Computed values

With r²SCAN, we obtain for Cs2SrMnI2Br4 [I4/mmm, #139] a maximum local spin moment of 4.601 Bohr magnetons.

With DFT-LDA, we obtain for AsSe2 [C2/m, #12] a V/N of 24.0 A^3/atom.

With AM05, we obtain for Cd3PClI2 [Pm, #6] a V/N of 35.0 A^3/atom.

With MACE-MPA-0 (machine-learned potential), we obtain for MoAlGe [P3_212, #153] (remark: without LO-TO splitting) a highest-frequency Γ mode without LO–TO splitting of 300 cm-1.

With GGA-PBEsol, we obtain for CaYB2O6 [R-3] a theoretical E_gap of 0.00 eV.

Calculations on AuBiOSe [Cmme, #67] with OFR2 yield a V/N of 19.2 A^3/atom.

Calculations on CsRbIn2O4 [I-4, #82] with r²SCAN+D4 yield an average electron effective mass of 0.36 m_0.

With LAK, we obtain for Zn4S3Se [I4/mmm, #139] a V/N of 17.6 A^3/atom.

With GGA-PBEsol, we obtain for MgAuO2 [C2/m, #12] an average electron effective mass of 0.25 m_0.

With OFR2, we obtain for La2Se3 [P-3m1] a V/N of 29.1 A^3/atom.

With r²SCAN+D3(BJ), we obtain for In2Si2O7 [C2/m] (+2% uniaxial strain along [001], other dimensions held) a strain energy E_s of 3.598 meV atom⁻¹ and a σ (uniaxial, tension positive) of 4.808 GPa.

Calculations on B3 ZnO ((110) biaxial strain, ε_∥ = +1.6%, ε_⊥ = 0) with Tersoff (force field) yield a strain energy E_s of 6.090 meV atom⁻¹ and a direction-averaged in-plane stress σ_ip (positive for tension) of 5.054 GPa.